- YCu5Al [Pnma]: r2SCAN main component V_zz of the EFG tensor at Y 1.18 ×10²¹ V/m², (V_xx − V_yy)/V_zz at the Y site 0.18, main component V_zz of the EFG tensor at Al -1.13 ×10²¹ V/m², (V_xx − V_yy)/V_zz at the Al site 0.69, magnitude of e²qQ/h at the Al site 4.01 MHz, highest NQR transition frequency for Al 1.12 MHz
- Li2LaAcF8 [I-4]: r2SCAN main component V_zz of the EFG tensor at La -7.11 ×10²¹ V/m², (V_xx − V_yy)/V_zz at the La site 0.00, magnitude of e²qQ/h at the La site 35.4 MHz, highest NQR transition frequency for La 7.59 MHz, main component V_zz of the EFG tensor at Ac -22.2 ×10²¹ V/m², (V_xx − V_yy)/V_zz at the Ac site 0.00
- MgPdPtZn [I-4m2]: r2SCAN main component V_zz of the EFG tensor at Mg -0.59 ×10²¹ V/m², (V_xx − V_yy)/V_zz at the Mg site 0.00, magnitude of e²qQ/h at the Mg site 2.86 MHz, highest NQR transition frequency for Mg 0.858 MHz, main component V_zz of the EFG tensor at Pd 6.12 ×10²¹ V/m², (V_xx − V_yy)/V_zz at the Pd site 0.00
- Nb2Mn3Ir [C2/m]: r2SCAN main component V_zz of the EFG tensor at Nb -2.64 ×10²¹ V/m², (V_xx − V_yy)/V_zz at the Nb site 0.41, magnitude of e²qQ/h at the Nb site 20.4 MHz, highest NQR transition frequency for Nb 3.35 MHz
- Ca5Mg4Zn [P4/mmm]: r2SCAN main component V_zz of the EFG tensor at Zn -0.19 ×10²¹ V/m², (V_xx − V_yy)/V_zz at the Zn site 0.00, magnitude of e²qQ/h at the Zn site 0.562 MHz, highest NQR transition frequency for Zn 0.168 MHz
- Sc2ZrZnN [P4/mmm]: r2SCAN main component V_zz of the EFG tensor at N -0.41 ×10²¹ V/m², (V_xx − V_yy)/V_zz at the N site 0.00, magnitude of e²qQ/h at the N site 0.203 MHz, highest NQR transition frequency for N 0.153 MHz
- CaLa5In3 [P-62m]: r2SCAN main component V_zz of the EFG tensor at Ca 0.01 ×10²¹ V/m²
- Ta3Mo2B6 [Cmmm]: r2SCAN main component V_zz of the EFG tensor at Mo 4.42 ×10²¹ V/m², (V_xx − V_yy)/V_zz at the Mo site 0.17, magnitude of e²qQ/h at the Mo site 2.35 MHz, highest NQR transition frequency for Mo 0.702 MHz
- La3Pd4Ga4 [Immm]: r2SCAN main component V_zz of the EFG tensor at Ga 5.34 ×10²¹ V/m², (V_xx − V_yy)/V_zz at the Ga site 0.69, magnitude of e²qQ/h at the Ga site 22.1 MHz, highest NQR transition frequency for Ga 11.9 MHz
- V2RhC [R-3m]: r2SCAN main component V_zz of the EFG tensor at C 0.10 ×10²¹ V/m², (V_xx − V_yy)/V_zz at the C site 0.00
- Rb2MnP2S6 [P21/c]: r2SCAN+rVV10 main component V_zz of the EFG tensor at Rb 2.48 ×10²¹ V/m², (V_xx − V_yy)/V_zz at the Rb site 0.90, magnitude of e²qQ/h at the Rb site 8.01 MHz, highest NQR transition frequency for Rb 4.52 MHz, main component V_zz of the EFG tensor at Mn -1.06 ×10²¹ V/m², (V_xx − V_yy)/V_zz at the Mn site 0.74
- BaPbF6 [R-3m]: r2SCAN main component V_zz of the EFG tensor at Ba 7.48 ×10²¹ V/m², (V_xx − V_yy)/V_zz at the Ba site 0.00, magnitude of e²qQ/h at the Ba site 42.7 MHz, highest NQR transition frequency for Ba 21.3 MHz, main component V_zz of the EFG tensor at Pb -13.7 ×10²¹ V/m², (V_xx − V_yy)/V_zz at the Pb site 0.00